[PET-MAD-S 1.6 (machine-learned potential)] rhombohedral Lu2SbTe in R3m: K0 = 66 GPa